DFT results

LAK on r2SCAN geometries run on amorphous In-Ga oxide (In:Ga = 1:5), Ga atom (bonded to 4 O; 2.97 Å from the defect) at interstitial H (charge -1; as H on metal; nearest metals In at 1.7 Å, Ga at 2.3 Å, Ga at 2.7 Å, Ga at 2.9 Å and Ga at 3.0 Å) (remark: such values missed their lab check; a learned potential made the glass; usually not the lowest form at this charge; includes a lasting rearrangement of the glass) finished: C_Q(⁷¹Ga) = -23.2 MHz
rev-vdW-DF2 run on HCOOH* → HCOO* + H* on Ru(10-15) at a DMPD precoverage of 1.2 nm⁻², 1.69 nm² cell, dmpd: 2,4-dimethylpentadienyl finished: length of the breaking O-H bond in the transition state = 1.33 Å, magnitude of the imaginary frequency at the transition state in the rigid-slab approximation = 1077 cm⁻¹, net charge on the adsorbate at the saddle point (Bader partitioning) = -0.40 e, ZPE difference between transition state and initial state = -0.19 eV